DFT results

At the r²SCAN level, oxygen-site phosphorus (P_O) in beta-Ga2O3 (P relaxed away from the threefold O site next to two tetrahedrally coordinated Ga atoms, charge state +1) shows a distance from P to O (the nearest O among the neighbors of P and of its starting site) of 1.73 Å, a stretching force constant between P and O (the nearest O among the neighbors of P and of its starting site) of 13.0 eV/Å², a distance from P to Ga (the 2 nearest Ga among the neighbors of P and of its starting site) of 2.22 Å, a stretching force constant between P and Ga (the 2 nearest Ga among the neighbors of P and of its starting site) of 12.9 eV/Å², a distance from P to Ga (the 3rd nearest Ga among the neighbors of P and of its starting site) of 2.24 Å and a stretching force constant between P and Ga (the 3rd nearest Ga among the neighbors of P and of its starting site) of 12.3 eV/Å².